{"formula": "low-density amorphous InGaZnO4 (5.53 g/cm³)", "case": "Zn atom (bonded to 4 O; 2.86 Å from the defect) at interstitial H (charge -1; as H on metal; nearest metals Ga at 1.7 Å, Ga at 2.0 Å, Zn at 2.9 Å, Ga at 2.9 Å and Ga at 3.4 Å)", "xc": "HSE06 on r²SCAN geometries", "remark": "such values missed their lab check; a learned potential made the glass; usually not the lowest form at this charge; includes a lasting rearrangement of the glass; the sign means little, as η is near 1", "⁶⁷Zn quadrupole coupling C_Q (eQV_zz/h) [MHz]": -12.4}
{"formula": "a-In–Ga–Zn–O with cation ratio In:Ga:Zn = 2:1:3", "case": "Zn atom (bonded to 4 O at 1.91 to 2.22 Å), melt-quench model no. 2, without defects", "xc": "LAK on r²SCAN geometries", "remark": "such values missed their lab check; a learned potential made the glass", "⁶⁷Zn quadrupole coupling C_Q (eQV_zz/h) [MHz]": 30.5}